DFT results

orthorhombic Co2Al (space group Cmcm, #63)
functional: r2SCAN
stiffness matrix element C44: 47.4 GPa
stiffness matrix element C55: 156 GPa
stiffness matrix element C66: 147 GPa

trigonal AlSnSbO6 (space group P-31c, #163)
functional: r2SCAN
electron density-of-states effective mass: 0.27 m₀
Nc at 300 K: 3.5e+18 per cm³
energy difference between the first and second conduction bands: 2.42 eV
hole effective mass: 5.2 m₀
density of states effective mass of holes: 16 m₀
Nv at 300 K: 1.6e+21 per cm³